First-principles data

transition-state theory on HSE06-D3(BJ)//r2SCAN+rVV10 with a ωB97M-V cluster correction run on hydroxylated α-cristobalite SiO2(101) (4.9 OH/nm², single silanols), etch step (*O)3SiBr + HF(g) → (*O)3SiF + HBr(g) (HF replacing Br), simulation cell of 1.63 nm² (remark: r2SCAN+rVV10 missed its lab check on barriers) finished: log₁₀ of the barrier-crossing rate (s⁻¹ per free site) from the gas phase at 25 °C and 1 Torr = -17.1, log₁₀ of the barrier-crossing rate (s⁻¹ per free site) from the gas phase at 250 °C and 1 Torr = -8.7, log₁₀ of the barrier-crossing rate (s⁻¹ per free site) from the gas phase at 600 °C and 1 Torr = -4.2, log10 of the rate constant in s⁻¹ for reaction from the adsorbed state at 25 °C = -15.0, log10 of the rate constant in s⁻¹ for reaction from the adsorbed state at 250 °C = -3.2, log10 of the rate constant in s⁻¹ for reaction from the adsorbed state at 600 °C = 3.0
transition-state theory on HSE06-D3(BJ)//r2SCAN+rVV10 run on H:Si(100)-2×1 with both atoms of every dimer singly terminated, reaction Si-H* + ZrCl4 → Si-Cl* + ZrHCl3 (ligand's swap with surface hydrogen), in-plane supercell area of 1.18 nm² (remark: not checked against measurements; the products lie above the transition state) finished: log10 of the barrier-crossing rate in s⁻¹ per vacant site from the gas phase at 100 °C and 1 Torr = -5.4, log10 of the barrier-crossing rate in s⁻¹ per vacant site from the gas phase at 200 °C and 1 Torr = -4.1, log10 of the barrier-crossing rate in s⁻¹ per vacant site from the gas phase at 300 °C and 1 Torr = -3.2, log10 of the barrier-crossing rate in s⁻¹ per vacant site from the gas phase at 400 °C and 1 Torr = -2.6, log10 of the rate constant (s⁻¹) for reaction from the adsorbed state at 100 °C = -2.4, log10 of the rate constant (s⁻¹) for reaction from the adsorbed state at 200 °C = 0.7
transition-state theory on RPBE//r2SCAN+rVV10 run on amorphous Si3N4 with 4.3 NH2 and 4.3 NH per nm², etch step (*N)3Si(OH) + H2O(g) → (*N)2Si(OH)2 + *NH (H2O breaking the Si-N back bond, with a neighbouring group of the surface as the proton's relay), at the Si that starts bonded to O at 1.65, N at 1.74, N at 1.75 and N at 1.77 Å, whose 1.75 Å bond breaks, 1.16 nm² cell (remark: r2SCAN+rVV10 missed its lab check on barriers; its edge-sharing tetrahedra may be unusually reactive; one patch of a glass that a learned potential made; one site of one small amorphous model; the surface is metastable, as it has a lower form) finished: log₁₀ of the barrier-crossing rate (s⁻¹ per free site) from the gas phase at 25 °C and 1 Torr = -35.1, log₁₀ of the barrier-crossing rate (s⁻¹ per free site) from the gas phase at 250 °C and 1 Torr = -19.3, log₁₀ of the barrier-crossing rate (s⁻¹ per free site) from the gas phase at 600 °C and 1 Torr = -10.8
transition-state theory on r2SCAN+rVV10 run on Si0.5Ge0.5(100) 2×1 with a single H bonded to each dimer atom, etch step (*Si)2(*SiH)GeF + HF(g) → (*Si)(*SiH)GeF2 + *SiH (HF breaking the Ge-Si back bond), bonded neighbors of one Ge in the initial state: F (1.76 Å), Si (2.40 Å), Si (2.41 Å), Si (2.45 Å), lateral cell area 1.22 nm² (remark: this method missed its lab check on barriers; one random arrangement of the alloy) finished: log10 r (r in s⁻¹ per free site) from the gas phase at 1 Torr, 25 °C = -16.9, log10 r (r in s⁻¹ per free site) from the gas phase at 1 Torr, 250 °C = -8.4, log10 r (r in s⁻¹ per free site) from the gas phase at 1 Torr, 600 °C = -3.7, log10 of the rate constant (s⁻¹) from the adsorbed state at 25 °C = -16.0, log10 of the rate constant (s⁻¹) from the adsorbed state at 250 °C = -3.7, log10 of the rate constant (s⁻¹) from the adsorbed state at 600 °C = 2.9
transition-state theory on r2SCAN+rVV10 run on otherwise Cl-terminated Ge(001)-(2×1), reaction Si3H8(g) → Si2H5* + SiH3* (dissociative adsorption) at the two atoms of one dimer (bare Ge and bare Ge), A = 2.56 nm² per surface cell (remark: this method missed its lab check on barriers; one fragment hasn't reached its own site) finished: log10 r (r in s⁻¹ per free site), from the gas phase at 1 Torr and 300 °C = 3.7, log10 r (r in s⁻¹ per free site), from the gas phase at 1 Torr and 400 °C = 3.1, log10 r (r in s⁻¹ per free site), from the gas phase at 1 Torr and 500 °C = 2.6, log10 of the rate constant in s⁻¹ from the adsorbed state at 300 °C = 8.7, log10 of the rate constant in s⁻¹ from the adsorbed state at 400 °C = 9.1, log10 of the rate constant in s⁻¹ from the adsorbed state at 500 °C = 9.4